Computed values

## initially bare α-Al2O3(1-102), after adsorbing 6.6 HBr per nm², 1.22 nm² cell
HSE06//r2SCAN+rVV10 results
remark: a rebuilt layer, which a real surface needn't reach
HOMO level of the slab's upper half relative to vacuum: -7.75 eV
LUMO energy of the top half of the slab with respect to the vacuum level: -2.28 eV